DD-PBE0 on HSE06 geometries run on m-HfO2, Sr-W pair (Sr_Hf–W_Hf), charge +1, spin 1/2, about C1 symmetry, nucleus: W with 7 O at 1.80 to 2.24 Å, part of the defect, 3.87 Å from the atom with the most spin (remark: transition-metal guests' couplings missed their lab check; this charge is never the stable one; the isotropic part lacks core polarization) finished: dipolar hyperfine constant T(¹⁸³W) (A∥ = A_iso + 2T) = 0.04 MHz
DD-PBE0 on HSE06 geometries run on HfZrO4 (Pc), W-O pair (W_Hf–O_i), polar orthorhombic phase, Hf and Zr in alternate (001) planes, charge +1, spin 1/2, about C1 symmetry, nucleus: W with 7 O at 1.91 to 2.10 Å, part of the defect, 1.95 Å from the atom with the most spin (remark: transition-metal guests' couplings missed their lab check; this charge is never the stable one; the isotropic part lacks core polarization) finished: dipolar hyperfine constant T(¹⁸³W) (A∥ = A_iso + 2T) = 1.04 MHz